Calculated properties

formula  symmetry  functional  energy of mixing from Ag2CdSiSTe3 and Ag2CdSiSeTe3 in the P1 structure [meV/atom]
Ag4Cd2Si2SeSTe6  P1  HSE06  -3.487